With HSE06 hybrid DFT, we obtain for the TaWN(101̄0) surface in #157 (9.0-Å-thick slab) a density of states within about 0.2 eV of the Fermi level of 0.401 states/eV per atom.
Calculations on a neutral missing As atom (next to 4 In) in In₄GaB₂As₇ in #44 (28-atom cell, chemical potentials of the pure elements) with r2SCAN meta-GGA yield a formation energy of 1.93 eV.
Calculations on the CaCO₃(001) surface in #2 (12.5-Å-thick slab) with HSE06 hybrid DFT yield a mean distance to the nearest neighbour of 1.487 Å, a distance between the film's outermost nuclei of 10.58 Å and a shortest distance between two atoms of 1.270 Å.
With r2SCAN meta-GGA, we obtain for RbLiPbCl₆ in #149 a computed band gap of 2.10 eV.